First-principles data

Ca₅Au₄ [P2₁/c, no. 14], r2SCAN structure, axes c < a < b | r2SCAN + spin-orbit coupling + Boltzmann transport with a constant mean free path (remark: the same calculation in r2SCAN missed its lab check) | orientationally averaged weak-field ordinary Hall coefficient at 295 K: 0.879 ×10⁻¹⁰ m³/C
RbIn4 [I4/mmm], r2SCAN structure | r2SCAN + Boltzmann transport with a constant relaxation time (remark: this method missed its lab check on Hall coefficients for a constant mean free path; a component's sign depends on the scattering that is assumed; so anisotropic that a polycrystal's value can lie far from the mean) | initial slope dρ_H/dB of the ordinary Hall resistivity for B ∥ a at 295 K (negative if electron-like): -1.03 ×10⁻¹⁰ m³/C | ordinary weak-field Hall coefficient at 295 K with the field along the c axis (negative for electron-like carriers): 2.06 ×10⁻¹⁰ m³/C | orientationally averaged weak-field ordinary Hall coefficient at 295 K: -0.003 ×10⁻¹⁰ m³/C